According to PBEsol, a thin film exposing the (001) face of MoNi2 (about 8 Å thick ({0001} on the underlying hexagonal axes), with Cu for the outermost Ni) has a work function of 4.9 eV.

According to HSE06, the Ni2HfGe2(100) surface in P4/nmm, #129 (7.5 Å film) has a work function of 4.3 eV.

According to SOGGA, the (110) surface of Au2AgAl in P4/mmm (8.7 Å film) has a work function of 4.6 eV.

At the r²SCAN+SOC level, Ge substituting for Bi (11-fold site) in a sheet of CuBi (1 in 16) (remark: doubtful) shows a work function of 3.9 eV.

At the HISS level, the (100) surface of YCo2Si2 in I4/mmm (7.7 Å film) shows a work function of 4.2 eV.

According to rev-vdW-DF2, the MgSc3Ir2(110) surface in P4/mmm, #123 (6.6 Å film) has a work function of 3.9 eV.

According to r²SCAN+rVV10, the V2Fe3Si(10-10) surface in P63/mmc, #194 (4.0 Å film) (remark: doubtful) has a work function of 4.3 eV.

According to r²SCAN, a thin film exposing the (001) face of CaNiIn2 (about 8 Å thick) has a work function of 3.9 eV.

At the PBEsol level, the (100) surface of ferrous fluoride (FeF2) in C2/m, #12 (7.7 Å film) (remark: not the ground state) shows a work function of 5.6 eV.

At the BEEF-vdW level, the Ti7Nb3(110) surface in C2/m, #12 (13.0 Å film) shows a work function of 4.0 eV.

According to r²SCAN+SOC, the CaLa2Te3(10-10) surface in P-3m1, #164 (7.8 Å film) has a work function of 3.1 eV.

According to PBEsol, the (100) surface of Ge11C in C2 (8.1 Å film) has a work function of 4.5 eV.

According to LDA, the (100) surface of yttrium nickel borocarbide (YNi2B2C) in I4/mmm, #139 (7.0 Å film) has a work function of 4.3 eV.

According to HISS, the Fe6Ga(0001) surface in R-3m, #166 (17.1 Å film) (remark: doubtful: the cells may be in different spin or electronic states, so their differences needn't come from the stated change) has a work function of 3.7 eV.

According to r²SCAN, a thin film exposing the (001) face of SrCo4Ge6 (about 8 Å thick (on the ordered crystal's own axes), with Sn for the outermost Ge) has a work function of 4.7 eV.

At the LDA level, the Nb8Rh(110) surface in I4/mmm, #139 (20.5 Å film) shows a work function of 4.4 eV.

According to r²SCAN, the YNi2Zn4(001) surface in P42/mnm, #136 (4.0 Å film) has a work function of 4.2 eV.

At the r²SCAN+SOC level, the TlFeSe2(100) surface in C2/m, #12 (10.3 Å film) (remark: not the ground state; doubtful) shows a work function of 4.1 eV.

At the BLYP level, a thin film exposing the (110) face of TaOsSb (about 13 Å thick (on the ordered crystal's own axes)) shows a work function of 3.8 eV.

At the PBEsol level, the SrCaAuAl(110) surface in Amm2, #38 (9.4 Å film) shows a work function of 3.1 eV.

According to LDA, the (10-10) surface of Ba2Rh in P-3m1 (15.4 Å film) has a work function of 1.2 eV.

At the TM level, a 2D form of Sc3CF3 in R-3, #148 (1 layer) shows a work function of 3.4 eV.

According to r²SCAN+D3(BJ), a sheet of TiMoSe4 in Cm (4 layers) has a work function of 5.8 eV.

According to SOGGA, the MoAl(100) surface in P4/nmm, #129 (6.4 Å film) has a work function of 4.1 eV.